According to r2SCAN meta-GGA, Mg₂NiPd₉ intermetallic in P4/mmm has a Ni NQCC (absolute value) of 24.4 MHz and a highest nuclear quadrupole resonance frequency of nickel of 12.2 MHz.
At the r²SCAN+U+rVV10 level, Tl2MnCl2F2 in I4/mmm shows a number of electrons in occupied 3p states per Cl atom of 5.5, a Cl 3p-band center vs. VBM (occupied states) of -2.44 eV, a number of electrons in occupied 2p states per F atom of 5.7 and a F 2p-band center vs. VBM (occupied states) of -3.97 eV.